Relaxed structures from a DFT study of S on Mo's site at the ⟨100⟩ edge dislocation in Mo (Im-3m)

They can include metastable forms and reference structures, such as a clean host or a free molecule. Learned potentials proposed many of the starting structures, and made any amorphous part.

The defect in the perfect supercell (Mo251S), relaxed in PBEsol with the first 44 atoms held:
252
Lattice="21.9088 0 0 10.9544 19.9182 0 0 0 8.8525" pbc="T T T"
Mo 10.954 2.213 0
Mo 10.954 6.639 0
Mo 9.39 8.853 0
Mo 12.519 8.853 0
Mo 17.214 11.066 0
Mo 20.344 11.066 0
Mo 23.474 11.066 0
Mo 26.604 11.066 0
Mo 21.909 13.279 0
Mo 21.909 17.705 0
Mo 10.954 4.426 2.213
Mo 9.39 6.639 2.213
Mo 12.519 6.639 2.213
Mo 7.825 8.853 2.213
Mo 10.954 8.853 2.213
Mo 14.084 8.853 2.213
Mo 18.779 11.066 2.213
Mo 21.909 11.066 2.213
Mo 25.039 11.066 2.213
Mo 20.344 13.279 2.213
Mo 23.474 13.279 2.213
Mo 21.909 15.492 2.213
Mo 10.954 2.213 4.426
Mo 10.954 6.639 4.426
Mo 9.39 8.853 4.426
Mo 12.519 8.853 4.426
Mo 17.214 11.066 4.426
Mo 20.344 11.066 4.426
Mo 23.474 11.066 4.426
Mo 26.604 11.066 4.426
Mo 21.909 13.279 4.426
Mo 21.909 17.705 4.426
Mo 10.954 4.426 6.639
Mo 9.39 6.639 6.639
Mo 12.519 6.639 6.639
Mo 7.825 8.853 6.639
Mo 10.954 8.853 6.639
Mo 14.084 8.853 6.639
Mo 18.779 11.066 6.639
Mo 21.909 11.066 6.639
Mo 25.039 11.066 6.639
Mo 20.344 13.279 6.639
Mo 23.474 13.279 6.639
Mo 21.909 15.492 6.639
Mo 6.249 0.001 0.001
Mo 9.388 0 0.001
Mo 4.688 2.217 0
Mo 7.82 2.213 0
Mo 14.087 2.213 0
Mo 17.216 2.217 -0.001
Mo 3.123 4.415 0.001
Mo 6.252 4.425 0.001
Mo 9.388 4.425 0
Mo 12.519 4.425 0
Mo 4.694 6.64 -0.001
Mo 7.826 6.639 0
Mo 14.083 6.64 0
Mo 17.213 6.641 -0.001
Mo 23.472 6.636 -0.001
Mo 6.259 8.85 0.001
Mo 21.909 8.847 0
Mo 15.65 8.851 0
Mo 18.779 8.85 -0.001
Mo 25.038 8.85 -0.001
Mo 7.825 11.067 0.001
Mo 10.955 11.072 0
Mo 14.084 11.068 0.001
Mo 9.392 13.283 0.001
Mo 12.519 13.283 0.002
Mo 15.651 13.276 0.001
Mo 18.78 13.279 0
Mo 25.038 13.279 0
Mo 28.169 13.277 0
Mo 10.956 15.503 0.001
Mo 14.075 15.507 0.002
Mo 17.207 15.492 0.001
Mo 20.343 15.493 0
Mo 23.475 15.493 0
Mo 12.516 17.715 0
Mo 15.653 17.7 0.001
Mo 18.777 17.705 0
Mo 25.042 17.705 0
Mo 28.169 17.7 0
Mo 31.317 17.73 -0.001
Mo 14.117 19.906 0.003
Mo 29.697 19.915 0.002
Mo 1.544 0.001 2.188
Mo 4.694 0.001 2.216
Mo 7.822 0.001 2.21
Mo 10.955 0 2.215
Mo 14.086 0 2.213
Mo 17.214 -0.001 2.216
Mo 20.363 0.003 2.184
Mo 3.12 2.201 2.213
Mo 6.255 2.214 2.213
Mo 9.387 2.212 2.213
Mo 12.52 2.212 2.213
Mo 15.651 2.212 2.212
Mo 18.785 2.203 2.212
Mo 21.907 2.234 2.244
Mo 4.692 4.422 2.213
Mo 7.823 4.426 2.212
Mo 14.084 4.426 2.213
Mo 17.216 4.423 2.212
Mo 20.341 4.425 2.21
Mo 23.477 4.425 2.21
Mo 6.259 6.637 2.213
Mo 15.65 6.638 2.213
Mo 18.78 6.632 2.209
Mo 21.908 6.636 2.212
Mo 25.037 6.633 2.209
Mo 17.215 8.853 2.213
Mo 20.344 8.852 2.213
Mo 23.474 8.851 2.213
Mo 26.604 8.853 2.213
Mo 6.26 11.064 2.214
Mo 9.389 11.067 2.213
Mo 12.519 11.067 2.214
Mo 15.649 11.064 2.215
Mo 7.826 13.286 2.208
Mo 10.956 13.283 2.214
Mo 14.084 13.286 2.209
Mo 17.213 13.279 2.214
Mo 26.605 13.28 2.213
Mo 9.387 15.493 2.213
Mo 12.52 15.492 2.217
Mo 15.646 15.495 2.214
Mo 18.778 15.493 2.213
Mo 25.041 15.492 2.212
Mo 28.172 15.496 2.212
Mo 10.96 17.685 2.231
Mo 14.077 17.715 2.216
Mo 17.212 17.706 2.213
Mo 20.343 17.707 2.213
Mo 23.476 17.705 2.213
Mo 26.607 17.706 2.212
Mo 29.745 17.714 2.212
Mo 0 -0.001 4.426
Mo 3.112 0 4.426
Mo 6.245 0 4.426
Mo 9.389 0 4.425
Mo 12.52 0 4.427
Mo 15.663 0 4.427
Mo 18.795 -0.001 4.422
Mo 1.571 2.209 4.428
Mo 4.69 2.211 4.427
Mo 7.823 2.212 4.426
Mo 14.084 2.211 4.426
Mo 17.217 2.211 4.425
Mo 20.337 2.207 4.425
Mo 3.129 4.423 4.426
Mo 6.255 4.423 4.428
Mo 9.388 4.426 4.427
Mo 12.518 4.426 4.426
Mo 15.652 4.423 4.425
Mo 18.779 4.422 4.425
Mo 21.91 4.414 4.424
Mo 4.694 6.64 4.426
Mo 7.824 6.639 4.426
Mo 14.084 6.639 4.426
Mo 17.215 6.638 4.425
Mo 20.345 6.634 4.424
Mo 23.473 6.634 4.426
Mo 15.65 8.849 4.426
Mo 6.26 8.851 4.426
Mo 18.78 8.851 4.425
Mo 21.909 8.851 4.426
Mo 25.039 8.851 4.426
Mo 7.825 11.068 4.426
Mo 10.955 11.068 4.426
Mo 14.084 11.067 4.427
Mo 9.39 13.284 4.426
Mo 12.518 13.283 4.428
Mo 15.649 13.279 4.427
Mo 18.779 13.279 4.426
Mo 25.04 13.279 4.426
Mo 28.169 13.278 4.426
Mo 10.954 15.506 4.426
Mo 14.085 15.495 4.427
Mo 17.212 15.495 4.427
Mo 20.346 15.492 4.426
Mo 23.475 15.492 4.426
Mo 26.608 15.495 4.425
Mo 29.734 15.495 4.427
Mo 12.524 17.712 4.429
Mo 15.645 17.707 4.427
Mo 18.779 17.707 4.426
Mo 25.041 17.706 4.426
Mo 28.174 17.706 4.425
Mo 31.295 17.713 4.426
Mo 4.692 0 6.638
Mo 7.822 0 6.639
Mo 10.954 0 6.638
Mo 14.087 -0.001 6.642
Mo 17.217 -0.002 6.636
Mo 3.12 2.202 6.641
Mo 6.256 2.212 6.64
Mo 9.388 2.213 6.639
Mo 12.52 2.211 6.639
Mo 15.651 2.212 6.639
Mo 18.786 2.202 6.636
Mo 21.906 2.242 6.605
Mo 4.692 4.422 6.64
Mo 7.823 4.426 6.64
Mo 14.085 4.425 6.64
Mo 17.216 4.423 6.638
Mo 20.342 4.426 6.639
Mo 23.478 4.426 6.643
Mo 6.258 6.638 6.64
Mo 15.65 6.638 6.639
Mo 18.779 6.633 6.641
Mo 21.907 6.636 6.638
Mo 25.037 6.633 6.643
Mo 17.214 8.853 6.638
Mo 20.344 8.852 6.638
Mo 23.474 8.852 6.639
Mo 26.604 8.854 6.639
Mo 6.259 11.064 6.64
Mo 9.389 11.067 6.64
Mo 12.52 11.067 6.64
Mo 15.649 11.064 6.639
Mo 7.826 13.286 6.644
Mo 10.956 13.282 6.64
Mo 14.084 13.287 6.645
Mo 17.213 13.279 6.639
Mo 26.605 13.28 6.639
Mo 9.388 15.492 6.639
Mo 12.521 15.49 6.639
Mo 15.647 15.495 6.641
Mo 18.779 15.492 6.639
Mo 25.04 15.492 6.64
Mo 28.172 15.495 6.639
Mo 10.959 17.679 6.624
Mo 14.078 17.715 6.64
Mo 17.213 17.706 6.64
Mo 20.343 17.706 6.639
Mo 23.476 17.706 6.639
Mo 26.608 17.704 6.639
Mo 29.744 17.716 6.638
Mo 1.542 0.001 6.67
Mo 20.37 0.003 6.672
S 21.886 0.091 8.815
Mo 12.521 0 8.851
Mo 15.659 -0.001 8.851
Mo 1.536 2.179 8.852
Mo 20.358 2.19 8.85
Mo 15.655 4.425 8.851
Mo 18.783 4.419 8.85
Mo 21.908 4.416 8.852
Mo 20.344 6.636 8.851
Mo 26.613 15.493 8.852
Mo 29.744 15.509 8.852
